A 2D slab of GeSe2 was studied in WC, where its work function equals 5.60 eV.

Within PBEsol+SOC, a sheet of MoReS2Se2 (remark: doubtful) is found to have a work function of 4.73 eV.

A 2D slab of TaMoO4 was studied in DFT (r2SCAN), where its work function equals 7.50 eV.

Within PW91, a 2D slab of TaSnS4 (using the TaSnSe4 cell parameters) is found to have a work function of 5.64 eV.

A 2D slab of WNbS4 was studied in DFT (r2SCAN), where its work function equals 6.05 eV.

Within DFT (LDA), a 2D slab of W2Mo2STe7 (remark: doubtful) is found to have a work function of 4.71 eV.

A 2D slab of NiOCl was studied in DFT (PBE), where its work function equals 5.91 eV.

A 2D slab of MoVS4 was studied in PW91, where its work function equals 5.92 eV.

A 2D slab of NaGaSeTe (using the InGaSeTe cell parameters) was studied in revPBE (remark: doubtful), where its work function equals 4.53 eV.

Within optB88-vdW, a sheet of TiPBr (-1.5% uniaxial strain in its plane, at right angles to a shortest lattice vector) is found to have a work function of 5.54 eV.

A 2D slab of SnHfS2Se2 (using the SnGeS2Se2 cell parameters) was studied in RPBE (remark: doubtful), where its work function equals 5.33 eV.

Within DFT (PBE), a 2D slab of Ti2SSe3 is found to have a work function of 5.39 eV.

A 2D slab of C (uniaxial strain ε_yy = +1%, y in-plane and ⊥ shortest lattice vector) was studied in DFT (LDA), where its work function equals 4.52 eV.

A 2D slab of Pt3Te2 (isotropic in-plane strain of -2%) was studied in DFT (PBE), where its work function equals 3.72 eV.

Within DFT (LDA), a 2D slab of W2HfMoS4Se4 (remark: doubtful) is found to have a work function of 5.85 eV.

Within DFT (PBEsol), a 2D slab of TiSnS4 (remark: doubtful) is found to have a work function of 6.30 eV.